formula  system  functional  remark  E(0/-2) − EV, with EV of In0.5Ga0.5As [eV]
As dangling bond (backed by one As, one Ga and one In) with S in place of the As near the interface of Al2O3 on As-terminated In0.5Ga0.5As(001)  depth 0.9 Å in the In0.5Ga0.5As, upper As-terminated (001) face against Al2O3, interface 1  HISS  one site in one model; includes a wider rearrangement of the stack; the same calculation in HSE06 missed its lab check  0.51